Calculated properties

r2SCAN predicts that an H atom (of a hydroxyl; nearest O at 0.987 and 1.77 Å; its O has Ga at 1.89 Å (which has 4 O), In at 2.25 Å (6 O)) at interstitial H (charge -1; as a hydroxyl; nearest metals Ga at 2.5 Å, Ga at 2.7 Å, In at 2.8 Å, Ga at 3.2 Å and Zn at 3.2 Å) in amorphous form of InGaZnO₄ (remark: such values missed their lab check, which had only other elements; a learned potential made the glass; it may ionize in a larger cell; metals trap two of the electrons, and in HSE06 such forms are almost never as stable as charge +1; includes a lasting rearrangement of the glass) has a ²H QCC (C_Q) of 0.227 MHz and a quadrupole asymmetry parameter η of 0.06.